Computed values

B at the Σ7 (321) symmetric tilt boundary with a [-111] tilt axis in bcc molybdenum, interstitial, 5.38 solute atoms/nm² | r2SCAN (remark: the solute changed the boundary's structure) | d$_{min}$(B-Mo): 2.22 Å | shortest boron-boron distance: 2.73 Å | Bader-analysis charge state of the boron solute (negative = electrons gained): -0.89 e | expansion normal to the boundary relative to the clean boundary: 0.24 Å